A Si atom (in ClSi; bonded to Cl, and to 3 Ru of the surface) of reacted SiCl2 (split into ClSi (on Ru) and Cl (on Ru)) on Ru(0001) (clean surface) (coverage 0.99 per nm²) was studied in r²SCAN on r²SCAN+rVV10 geometries (remark: other products may be lower), where its Bader effective charge of silicon in the ground state equals 1.22 e, its final-state Bader charge of Si, including the core-hole charge equals 0.35 e and its Bader electrons gained by the adsorbate upon core-hole creation (overestimates the charge transfer) equals 1.65.
Within r²SCAN on r²SCAN+rVV10 geometries, a surface Si atom (bonded to 4 Ni and Si, and to O of the adsorbate; level with the adsorbate-free surface's top heavy atom) beside intact adsorbed iPrOH on bare NiSi (010) substrate (Pnma axes, b < a, c) (coverage 0.89 per nm²) (remark: the thin slab distorts; the surface is metastable, as it has a lower form) is found to have a Bader effective charge of silicon in the ground state of 0.77 e and a final-state Bader charge of Si, including the core-hole charge of 0.07 e.
A Si atom (in ClH2Si; bonded to 2 H and Cl, and to O of the surface) of the adsorbed product of the step O-H* + SiH2Cl2 → O-SiH2Cl* + HCl on hydroxylated α-Al2O3(0001), with 15.3 bridging OH per nm² (coverage 0.73 per nm²) was studied in r²SCAN on r²SCAN+rVV10 geometries (remark: the product may have lower forms), where its Bader effective charge of silicon in the ground state equals 2.87 e, its final-state Bader charge of Si, including the core-hole charge equals 2.36 e and its Bader electrons gained by the adsorbate upon core-hole creation (overestimates the charge transfer) equals 0.32.
Within r²SCAN on r²SCAN+rVV10 geometries, a surface Si atom (bonded to 2 Si and 4 Ti, and to C of the adsorbate; 0.1 Å above the adsorbate-free surface's top heavy atom) beside intact adsorbed EtCOOH on pristine (001) facet of C54-type TiSi<sub>2</sub> (coverage 0.64 per nm²) (remark: the thin slab distorts; the surface is metastable, as it has a lower form; a bond of the surface opens) is found to have a Bader effective charge of silicon in the ground state of 0.10 e and a final-state Bader charge of Si, including the core-hole charge of -0.60 e.